{"formula": "KNb(CN)3", "sg": "P-3m1", "xc": "r²SCAN", "calculated band-gap energy [eV]": 0.18}
{"formula": "KSc(SO4)2", "sg": "C2/m", "xc": "PBE0", "formation enthalpy [eV atom⁻¹]": -2.13}
{"formula": "Cs3YV2O8", "sg": "P-3m1", "xc": "r2SCAN+rVV10", "calculated band-gap energy [eV]": 3.77}
{"formula": "Zr2BeB3", "sg": "P-6m2", "xc": "r²SCAN", "calculated band-gap energy [eV]": 0.00}
{"formula": "FeB3O6", "sg": "P-1", "xc": "r2SCAN+U", "calculated density [g cm⁻³]": 2.90, "E_compound − E_competing phases [meV/atom]": 80}
{"formula": "ZrCuB", "sg": "Pmmm", "xc": "r²SCAN", "incompressibility [GPa]": 159}
{"formula": "FeV(BO3)2", "sg": "R-3", "xc": "r2SCAN+U", "calculated density [g cm⁻³]": 4.14, "E_compound − E_competing phases [meV/atom]": 0}
{"formula": "Sc2OCl", "sg": "P-3m1", "xc": "r2SCAN+rVV10", "volume per atom [Å^3/atom]": 16.4}